Computed values

## initially bare amorphous HfO2, after adsorbing 5.0 HBr per nm², 1.20 nm² cell
r2SCAN+rVV10 results
remark: a rebuilt layer, which a real surface needn't reach; one patch of a glass that a learned potential made
vacuum potential energy step change from the unmodified surface, relative to the deep-slab potential: 0.37 eV

## NH2/H-terminated AlN(10-10) (NH2 on every top Al, H on every top N) with 8.6 HCl nm⁻² adsorbed, 0.93 nm² cell
HSE06//r2SCAN+rVV10 results
remark: a rebuilt layer, which a real surface needn't reach
vacuum potential energy step change from the unmodified surface, relative to the deep-slab potential: 1.17 eV

## a rearranged form of amorphous Si3N4 with NH2 and NH, after adsorbing 3.4 HF per nm², 1.16 nm² cell
rev-vdW-DF2//r2SCAN+rVV10 results
remark: a rebuilt layer, which a real surface needn't reach; one patch of a glass that a learned potential made; the starting surface has a lower form
vacuum potential energy step change from the unmodified surface, relative to the deep-slab potential: -0.16 eV

## hydroxylated m-ZrO2(001) (7.5 bridging OH nm⁻²) after exchange of 7.5 OH nm⁻² for F, 1.07 nm² cell
HSE06//r2SCAN+rVV10 results
vacuum potential energy step change from the unmodified surface, relative to the deep-slab potential: 0.90 eV

## restructured fluorinated hexagonal La2O3(0001) bearing F, with 0.8 HF nm⁻² adsorbed, 1.20 nm² cell
HSE06//r2SCAN+rVV10 results
remark: a rebuilt layer, which a real surface needn't reach
vacuum potential energy step change from the unmodified surface, relative to the deep-slab potential: -0.26 eV

## SrO-terminated tetragonal SrTiO3(001), initially clean, with 14.9 HCl nm⁻² adsorbed, 1.21 nm² cell
r2SCAN+rVV10 results
remark: a lower structure may exist; a rebuilt layer, which a real surface needn't reach
vacuum potential energy step change from the unmodified surface, relative to the deep-slab potential: 4.27 eV

## HCl/m-WO3(001) at a coverage of 2.8 HCl per nm², starting from the clean surface, 1.08 nm² cell
r2SCAN+rVV10 results
vacuum potential energy step change from the unmodified surface, relative to the deep-slab potential: 0.15 eV

## pristine rutile GeO2(110) after adsorption of 0.9 HBr/nm², 1.07 nm² cell
r2SCAN+rVV10 results
remark: sensitive to the slab's thickness
vacuum potential energy step change from the unmodified surface, relative to the deep-slab potential: -0.13 eV

## Ge(110):H, one H on each top Ge atom, after substituting Br for 0.7 H per nm², 1.36 nm² cell
r2SCAN+rVV10 results
remark: this method missed its lab check on level shifts
vacuum potential energy step change from the unmodified surface, relative to the deep-slab potential: 0.24 eV

## diamond(100)-(2×1) with one H per dimer atom, HF coverage 4.0 nm⁻², 1.01 nm² cell
rev-vdW-DF2//r2SCAN+rVV10 results
remark: a rebuilt layer, which a real surface needn't reach; r2SCAN+rVV10 missed its lab check on level shifts
vacuum potential energy step change from the unmodified surface, relative to the deep-slab potential: 0.80 eV

## hydroxylated MgO(111) with 3.3 of its 13.1 bridging OH groups per nm² replaced by F, 0.92 nm² cell
RPBE//r2SCAN+rVV10 results
vacuum potential energy step change from the unmodified surface, relative to the deep-slab potential: 0.81 eV

## H-adsorbed β-Ga2O3(010) (rearranged, initially bare, 20.4 atoms/nm²), 1.37 nm² cell
HSE06//r2SCAN+rVV10 results
remark: a rebuilt layer, which a real surface needn't reach
vacuum potential energy step change from the unmodified surface, relative to the deep-slab potential: -1.52 eV

## otherwise clean, siloxane-terminated (0001) surface of α-quartz SiO2 at an adsorbed HBr coverage of 7.0 nm⁻², 1.44 nm² cell
r2SCAN+rVV10 results
remark: a rebuilt layer, which a real surface needn't reach
vacuum potential energy step change from the unmodified surface, relative to the deep-slab potential: -0.55 eV

## rearranged form of fluorinated α-Al2O3(1-102), with terminal F and bridging F, after adsorbing 4.9 HF per nm², 1.22 nm² cell
RPBE//r2SCAN+rVV10 results
remark: a rebuilt layer, which a real surface needn't reach
vacuum potential energy step change from the unmodified surface, relative to the deep-slab potential: 0.15 eV

## H-covered buckled-dimer Si0.5Ge0.5(100)-p(2×2) (3.3 H per nm², starting from the bare surface), 1.23 nm² cell
rev-vdW-DF2//r2SCAN+rVV10 results
remark: one random arrangement of the alloy; r2SCAN+rVV10 missed its lab check on level shifts
vacuum potential energy step change from the unmodified surface, relative to the deep-slab potential: -0.08 eV

## GaN(10-10) with one NH2 on each top Ga and one H on each top N, after 6.1 NH2 per nm² are replaced by Br, 0.99 nm² cell
r2SCAN+rVV10 results
vacuum potential energy step change from the unmodified surface, relative to the deep-slab potential: 2.16 eV

## clean In0.5Ga0.5As(110) surface after uptake of 2.7 Cl atoms/nm², 1.46 nm² cell
rev-vdW-DF2//r2SCAN+rVV10 results
remark: a rebuilt layer, which a real surface needn't reach; r2SCAN+rVV10 missed its lab check on level shifts; the alloy is an ordered stand-in
vacuum potential energy step change from the unmodified surface, relative to the deep-slab potential: 0.94 eV

## pristine rutile SnO2(110) after adsorption of 0.8 HF/nm², 1.29 nm² cell
rev-vdW-DF2//r2SCAN+rVV10 results
remark: sensitive to the slab's thickness
vacuum potential energy step change from the unmodified surface, relative to the deep-slab potential: 0.04 eV